r²SCAN gives thallium bismuth telluride (Tl₅BiTe₄) (C2/m) a CBM effective mass of 0.20 m₀. LDA predicts that HgB2SnO6 (R-3) has a CBM effective mass of 0.43 m₀. GGA-PBEsol gives HgPb₂S₂I₂ (C2/m) a CBM effective mass of 0.32 m₀. rMS-RPBEl predicts that Mg2SeI2 (R-3m) has a CBM effective mass of 0.45 m₀.